| formula | case | method | remark | energetically favoured charge state with the Fermi level at the valence-band maximum of single-layer WS2 [e] | ground-state defect charge q with εF at the monolayer WS2 conduction-band minimum [e] |
|---|---|---|---|---|---|
| W_Hf near the a-HfO2/monolayer WS2 interface | within a-HfO2, 2.2 Å beyond interface 1, first shell of 7 O | HISS | one site in one model; shallow levels aren't counted; its depth differs with its charge | 2 | 1 |